{"compound": "anatase TiO2(001) hydroxylated to 4.7 terminal OH groups/nm²", "system": "Ti atom (in C12H21O2Ti; bonded to 2 O and 5 C, and to O of the surface) of the adsorbed product of the step O-H* + Ti(C5Me5)(OMe)3 → O-Ti(C5Me5)(OMe)2* + MeOH, coverage 0.78 × 10¹⁴ cm⁻²", "method": "HSE06 ΔSCF on r2SCAN+rVV10 geometries", "remark": "not checked against measurements; the real surface's full reconstruction is left out; the product may have lower forms; less sure for a transition metal in a compound", "core-level Ti 2p3/2 binding-energy shift (relative to Ti bonded to 3 O and 5 C in gaseous Ti(C5Me5)(OMe)3) [eV]": 0.49}
{"compound": "bare TiN(100) surface", "system": "surface Ti atom (bonded to 5 N, and to O of the adsorbate; 0.1 Å below the adsorbate-free surface's top heavy atom; one of 4 alike) beside the adsorbed product of the step CCTBA → CO* + C11H10Co2O5* (CCTBA dissociates at its Co-C bond), coverage 0.86 × 10¹⁴ cm⁻²", "method": "RPBE ΔSCF on r2SCAN+rVV10 geometries", "remark": "its lab check passed, but had no case like this; the product may have lower forms", "core-level Ti 2p3/2 binding-energy shift (relative to the substrate's own line) [eV]": 0.24}
{"compound": "bare C54-phase TiSi2(001)", "system": "surface Ti atom (bonded to 7 Si, and to F of the adsorbate; level with the adsorbate-free surface's top heavy atom) beside reacted SF4 (split into S (on Si and Ti), 3 × F (on Ti) and F (on Si and Ti)), coverage 0.64 × 10¹⁴ cm⁻²", "method": "PBEsol ΔSCF on r2SCAN+rVV10 geometries", "remark": "its lab check passed, but had no case like this; the thin slab distorts; the surface is metastable, as it has a lower form; other products may be lower", "core-level Ti 2p3/2 binding-energy shift (relative to the substrate's own line) [eV]": 0.50}